Simulation summary

a single Cu adatom on Al(111) with Pd in a quarter of its top layer
functional: r²SCAN+rVV10
remark: the added element's arrangement is assumed
distance to the nearest Al atom (at the easiest hop's saddle): 2.32 Å
height above the clean surface's outermost atom (at the easiest hop's saddle): 1.64 Å
magnitude of its Hirshfeld spin moment (at the easiest hop's saddle): 0.00 μB

zinc(II) oxide (ZnO) (P6_3mc, #186), substitutional Sn on the Zn site at a perfect basal ⟨a⟩ screw dislocation, Burgers vector 1/3⟨11-20⟩, line along ⟨11-20⟩, core structure: shuffle set, in the middle of a six-membered ring, one defect per 12.9 Å of line
functional: DFT (r2SCAN)
remark: not checked against measurements
transition level above the bulk valence band (+2/+1, in the bulk): 1.22 eV

zinc-blende indium(III) phosphide, In antisite on the P site (In(P)), charge +3, spin 1/2, about Cs symmetry, nucleus: In with 3 In at 2.87 to 3.06 Å and 2 P at 3.00 to 3.30 Å, part of the defect and with the most spin
functional: r²SCAN on HSE06 geometries
remark: this charge is never the stable one; the isotropic part lacks core polarization; in a test radical the isotropic part was over 25% off the all-electron value
isotropic ¹¹⁵In hyperfine coupling a: -485 MHz
axial ¹¹⁵In hyperfine coupling b (A∥ = a + 2b): 145 MHz

SiO2 (P3121), (01-12) surface, α-quartz structure, 16.0 Å slab, relaxed in the 1×1 cell, cut between atomic planes 0.23 Å apart, with O outermost on one side and Si on the other
functional: DFT (r2SCAN)
remark: a lower magnetic state may have been missed; may depend on the slab's thickness; the slab may have begun to change phase, so it may depend on the thickness; the clean faces are a reconstruction, which may need heat to form; the indices depend on the axes' setting, which may be turned 180° about c from the usual one; may be a surface state
depth of the highest filled level below the vacuum level (on the side cut with O outermost): 8.21 eV
depth of the highest filled level below the vacuum level (on the side cut with Si outermost): 8.12 eV

the reaction AlH(CH3)2* → AlH(CH3)* + CH3* on Al-terminated RuAl(100) precovered with 1.9 chd per nm², 1.61 nm² cell, chd: 1,3-cyclohexadiene
functional: optB88-vdW//rev-vdW-DF2
remark: this method puts whole depositions too far uphill
reaction energy (each species adsorbed separately): 0.38 eV

gas-phase oxidative addition WCp2 + H2S → WHCp2(SH)
functional: ωB97M-V//ωB97X-D3(BJ)
Eckart tunneling factor at the highest transition state (100 °C, triplet path): 1.3
Eckart tunneling factor at the highest transition state (200 °C, triplet path): 1.2
Eckart tunneling factor at the highest transition state (300 °C, triplet path): 1.1
Eckart tunneling factor at the highest transition state (400 °C, triplet path): 1.1

SiH2I2 adsorbed on Si-terminated NbSi2(10-12) precovered with 6.5 Br per nm², 1.53 nm² cell
functional: rev-vdW-DF2
remark: the surface itself rearranges
longest I-Si bond length within the adsorbate: 2.46 Å
longest Si-H bond length within the adsorbate: 1.49 Å

4H-carborundum, defect pair of a substitutional P impurity at the Si site and a substitutional S impurity at the C site (P(Si)–S(C)), 4H polytype, charge +1, Cs symmetry, local vibrational mode: the highest of 3, mostly of atoms other than the defect's P, in a phonon gap
functional: DFT (r2SCAN)
share of the mode's kinetic energy (on a C 1.80 Å from the defect's P, the higher in share of 2 such): 0.45
share of the mode's kinetic energy (on a C 1.81 Å from the defect's P): 0.15
share of the mode's kinetic energy (on a Si 2.48 Å from the defect's P, the higher in share of 2 such): 0.10
share of the mode's kinetic energy (on a C 1.80 Å from the defect's P, the lower in share of 2 such): 0.07
share of the mode's kinetic energy (on the defect's P): 0.03
share of the mode's kinetic energy (on a Si 2.48 Å from the defect's P, the lower in share of 2 such): 0.03

H interstitial in amorphous In-Hf-Zn-O (In:Hf:Zn = 3:1:2), mean over sites
functional: HISS
remark: a learned potential made the glass; not checked against measurements
transition level below conduction band (+1/-1, counting only the hydride at -1): -0.24 eV

boron nitride (BN) (F-43m, #216), substitutional Ti impurity at the B site (Ti(B)), charge 0, spin 1/2, about D2d symmetry, nucleus: N with 3 B at 1.52 to 1.53 Å and 1 Ti at 1.85 Å, 1.85 Å from the atom with the most spin, mean of 4 alike
functional: DD-PBE0 on HSE06 geometries
isotropic ¹⁴N hyperfine coupling a: -3.45 MHz
axial ¹⁴N hyperfine coupling b (A∥ = a + 2b): 0.53 MHz
quadrupole coupling eQVzz/h of ¹⁴N: -2.77 MHz
net spin on the atom (in its Voronoi cell): 0.015 electrons

monoclinic gallia, defect pair of a substitutional S impurity at the O site and a Ga vacancy (S(O)–V(Ga)), on the Ga site with 4 O neighbours at a mean 1.84 Å and the O site with 3 Ga neighbours at a mean 1.87 Å, net spin 1 μB at charge 0 and 0 μB at charge -1
functional: HISS
remark: the same atoms are lower as another defect
mass-weighted displacement ΔQ between the charge states (0/-1): 3.62 amu^½ Å
largest displacement of an atom between the charge states (0/-1): 0.31 Å

CH2 adsorbed on Si-terminated IrSi(011) (axes b < a < c) precovered with 7.6 Si per nm², 1.57 nm² cell
functional: RPBE//rev-vdW-DF2
remark: the same calculation in rev-vdW-DF2 missed its lab check on clean surfaces
formation energy (against CH4(g) and H2(g)): 0.16 eV
change in adsorption energy from the clean surface (positive if weaker): -1.00 eV

bixbyite indium sesquioxide (Ia-3, #206), defect pair of a substitutional Al impurity at the In site and a substitutional W impurity at the In site (Al(In)–W(In)), charge +3, C1 symmetry, atom: the defect's Al, with 5 O as neighbours
functional: DFT (r2SCAN)
on-site force constant (stiffest axis, with all other atoms held): 19.9 eV/Å²
on-site force constant (middle axis, with all other atoms held): 14.2 eV/Å²
on-site force constant (softest axis, with all other atoms held): 10.9 eV/Å²

monoclinic ZrO2 (P21/c), Ge on Zr's site next to interstitial O, charge +1, spin 1/2, about C1 symmetry, nucleus: Ge with 6 O at 1.84 to 1.97 Å, part of the defect, 2.69 Å from the atom with the most spin
functional: hybrid DFT (HSE06)
quadrupole coupling eQVzz/h of ⁷³Ge: -14.9 MHz
field-gradient asymmetry η: 0.26
net spin on the atom (in its Voronoi cell): -0.004 electrons
net s spin on the atom (in its PAW sphere): -0.002 electrons
net p spin on the atom (in its PAW sphere): -0.004 electrons

Pt(C2H4)(CO)2(g) dissociating to Pt(C2H4)(CO)(g) and CO(g)
functional: CCSD(T)//ωB97X-D3(BJ)
remark: not checked against measurements
bond dissociation energy at 0 K: 1.27 eV

CdMg3Te4 (P-43m, #215), substitutional P impurity at the Mg site (P(Mg)), an ordered alloy
functional: G0W0@r²SCAN + r²SCAN+rVV10 relaxation energies
remark: spin-orbit coupling matters here, and is left out; a charge may not be stable; the host's gap may be too narrow; not converged with the cell's size; not checked against measurements
transition level above valence band (+2/+1): 0.50 eV
transition level above valence band (-1/-2): 2.94 eV